Simulation summary

harmonic transition-state theory on rev-vdW-DF2 run on the reaction Al(CH3CH(CH2)CH3)2(Cp)* → Al(CH3CH(CH2)CH3)(Cp)* + CH3CH(CH2)CH3* on Al/Ru-terminated RuAl(110) (remark: this method missed its lab check on barriers; the barrier may be too low, as DFT didn't follow the whole path) finished: log10 of the reaction probability per collision from the gas (300 °C) = 0.0
DFT-HSE06 run on polar orthorhombic (Pca21) ZrO2 with Ho on 6.25% of the cation sites and compensating vacancies on 1.56% of the O sites, stress-free, one quasi-random Zr30Ho2O63 cell, single domain, axis 1 the long one and 3 along the polarization as counted from fluorite (remark: not checked against measurements) finished: piezoelectric constant e33 = -1.22 C/m², piezoelectric constant e31 = -1.60 C/m², piezoelectric constant e32 = -1.65 C/m², piezoelectric constant e15 = -0.25 C/m², piezoelectric constant e24 = 0.62 C/m²
PBEsol on HSE06 geometries run on Hf1 O4 Zr1 in Pc, Si_Hf-Si_Hf complex, polar orthorhombic phase, Hf and Zr in alternate (001) planes, charge +1, spin 1/2, about C1 symmetry, nucleus: O with 1 Si at 1.65 Å and 2 Zr at 2.18 to 2.34 Å, 2.56 Å from the atom with the most spin (remark: a lower, rearranged state exists) finished: isotropic ¹⁷O hyperfine coupling a = -13.1 MHz, axial ¹⁷O hyperfine coupling b (A∥ = a + 2b) = -13.2 MHz, quadrupole coupling eQVzz/h of ¹⁷O = -3.65 MHz, net spin on the atom (in its Voronoi cell) = 0.082 electrons
r2SCAN+rVV10 run on NH2/H-terminated AlN(10-10) (one NH2 on each surface Al, one H on each surface N), band of the Hf-N stretch of N bonded to two C and Hf (mixed with the rock of CH3 bonded to N; rock of CH3 bonded to C; one mode per cell) at the reacting site after the step N-H* + Hf(NEtMe)4 → N-Hf(NEtMe)3* + HNEtMe, slab model with a cell area of 0.9 nm² (remark: noisy force constants; the product may have lower forms) finished: harmonic wavenumber = 558 cm-1, harmonic wavenumber with D in place of H = 482 cm-1
rev-vdW-DF2 run on uncoated rutile-phase SnO2(110), ordered monolayer of the alcohol C4H10O (R-OH → RO* + H*, R = butyl, H* on a surface anion), areal density 2.33 nm⁻², 1-molecule supercell (remark: sensitive to the slab's thickness) finished: number of gauche bonds in the tails = 0 per cell, mean number of bonds to the surface = 1 per molecule, bond length from the molecule's O to the surface's Sn = 2.04 Å
r2SCAN+rVV10 run on Ru substituting for Al at the coincidence interface of Al-terminated θ-CuAl2(001) with two sheets of graphene, one solute atom per 1.08 nm², matched at 3:20 surface cells, rotated by 15°, graphene strained by 3.5% and -0.4% (remark: not checked against measurements; an idealized interface, with no sites tried inside the graphene) finished: free-surface segregation energy from a substitutional site in bulk CuAl2 (negative if bound) (solute on the CuAl2 fracture surface) = -0.22 eV
DFT-HSE06 run on a-HfO2/a-In3GaZn2O8 stack, O atom (bonded to 3 In at 2.17 to 2.42 Å and 1 Hf at 2.21 Å; 5.0 Å from the defect's centre; 1.1 Å into the amorphous In3GaZn2O8 from the interface) at an O vacancy (charge 0; 0.1 Å into the amorphous HfO2 from the interface) in a stack (remark: one small model of the interface) finished: intrinsic-atomic-orbital (IAO) charge of O (ground state) = -0.85 e
DD-r2SCAN run on rock-salt MgO, Pd_Mg center, total magnetization (μB): 1 for q = +1, 2 for q = 0 (remark: such values missed their lab check) finished: relaxation energy (charge +1, from the geometry of charge 0) = 1.50 eV, Huang Rhys factor (charge +1, from the geometry of charge 0) = 21, effective phonon energy (charge +1, along the +1/0 configuration coordinate) = 68 meV, relaxation energy (charge 0, from the geometry of charge +1) = 1.70 eV, Huang Rhys factor (charge 0, from the geometry of charge +1) = 23, effective phonon energy (charge 0, along the +1/0 configuration coordinate) = 69 meV
ωB97M-V//ωB97X-D3(BJ) run on gas-phase proton-transfer reaction SiH3F + H2 → SiH4 + HF finished: Eckart tunneling factor at the highest transition state (100 °C) = 2.7, Eckart tunneling factor at the highest transition state (200 °C) = 1.8, Eckart tunneling factor at the highest transition state (300 °C) = 1.5, Eckart tunneling factor at the highest transition state (400 °C) = 1.3
r2SCAN+rVV10//rev-vdW-DF2 run on MoO2Cl2* → MoO2Cl* + Cl* step on Si-terminated t-MoSi2(112) at a N(CH3)2 precoverage of 4.0 nm⁻², periodic surface cell of 1.24 square nanometres (remark: the same calculation in rev-vdW-DF2 missed its lab check on clean surfaces' barriers; the surface itself rearranges; it may split as it lands; the saddle has no imaginary mode on a rigid slab) finished: activation barrier from the adsorbed reactant = 0.25 eV
ωB97X-D3(BJ) run on gas-phase oxidative addition of CH3CH2I to IrCl3 to form Ir(C2H5)Cl3I (remark: the path may end in a higher isomer of the product) finished: reaction entropy at 298 K and 1 bar = -196.2 J/(mol K), zero-point contribution to the reaction enthalpy = 2.4 kJ/mol
ωB97M-V/SMD//B3LYP-D4 run on the aqueous cleavage of the B-O bond of B(OH)2-OSi(OH)3 (a cluster model of borosilicate glass) by acid hydrolysis with H3O⁺, 6 further explicit waters, etchant at 1 mol/L, associative path (remark: this method missed its lab check; probably too high, as the hydronium must stay beside the bond) finished: electronic energy of the product complex relative to the separated reactants = -44.9 kJ/mol
ωB97X-D3(BJ) run on the gas-phase ligand exchange RuCl4 + SiH2I2 → RuCl3I + SiH2ClI (remark: a ground state's spin is unsure) finished: Ru-I distance (new bond in the first product) = 2.47 Å, Ru-I Mayer bond order (new bond in the first product) = 1.24, Hirshfeld charge on the Ru in the first product = 0.44 e
HSE06 ΔSCF on r2SCAN geometries run on amorphous In-Ga-Zn oxide (In:Ga:Zn = 3:1:2), O atom (neighbours In at 2.05 Å (which has 5 O), In at 2.09 Å (6 O), In at 2.13 Å (6 O); 2.41 Å from the defect) at interstitial H (charge -1; as H on metal; nearest metals Zn at 1.7 Å, In at 1.9 Å, In at 2.2 Å, In at 2.8 Å and In at 3.2 Å) (remark: not checked against measurements; a learned potential made the glass; usually not the lowest form at this charge; without the cell's charged background, about 0.2 eV higher per unit of positive charge) finished: core-level O 1s binding-energy shift (relative to its element's mean in the defect-free film) = -0.53 eV
a mean-field microkinetic model on rev-vdW-DF2 (worse than guessing on published processes) run on thermal ALD of Ni on Ni(111) from NiCp(NO), then HCOOH, doses: 10 Pa for 2 s then 100 Pa for 10 s, with 5 s purges (remark: this model missed its lab check; may miss an oxide, with no Hubbard U; the model has no sink for the precursor's carbon, so any that stays limits growth; self-limited growth) finished: net Ni growth per cycle (400 °C) = 3.7 atoms/nm²
harmonic transition-state theory on rev-vdW-DF2 run on CH2C(CH)NH* → CH2C(CH)N* + H* on θ-CuAl2(101) (Al/Cu-terminated) (remark: this method missed its lab check on barriers) finished: log10 of the backward rate constant in s⁻¹ (300 °C, per site at unit coverages) = 0.3